[MS-PBEl] WO3 (space group P63cm), N substituting for O (next to 1 W), 1 in 18: total magnetization of the cell = 1 μ_B, largest local spin magnetic moment μ_spin = 0.515 μ_B